{"compound": "molybdenum phosphide (MoP)", "space_group": "P-6m2, hexagonal", "system": "Pd in solid solution, rich limits set by the pure elements or spontaneous vacancies, ignoring other compounds", "method": "DFT-r2SCAN", "remark": "this method missed its lab check", "equilibrium activation energy of diffusion by P vacancies, from its most stable site (Mo-rich) [eV]": 3.57, "equilibrium activation energy of diffusion by P vacancies, from its most stable site (P-rich) [eV]": 7.81}